At the DFT-HSE06 level, a chromium interstitial defect in 2H-MoSe2 [#194] shows a Cr–Se nearest-neighbour bond length for charge +2 of 2.54 angstrom, a Cr–Se nearest-neighbour bond length for charge +1 of 2.59 angstrom and a Cr–Se nearest-neighbour bond length for charge 0 of 2.58 angstrom.

At the DD-RSH-CAM level, a chromium interstitial defect in ordered Mg0.125Zn0.875Se [#216] (chemically ordered alloy) shows a Cr–Se nearest-neighbour bond length for charge +2 of 2.69 angstrom and a Cr–Se nearest-neighbour bond length for charge +1 of 2.56 angstrom.

According to DD-RSH-CAM, a chromium dopant on an arsenic site in monoclinic As2Se3 (4e site, 3-fold Se coordination, ⟨d⟩ = 2.42 Å) has a Cr–Se nearest-neighbour bond length for charge +1 of 2.43 angstrom, a Cr dopant offset from the lattice site at q = +1 of 0.76 angstrom, a Cr–Se nearest-neighbour bond length for charge 0 of 2.43 angstrom, a Cr dopant offset from the lattice site at q = 0 of 0.42 angstrom, a Cr–Se nearest-neighbour bond length for charge -1 of 2.55 angstrom and a Cr dopant offset from the lattice site at q = -1 of 0.36 angstrom.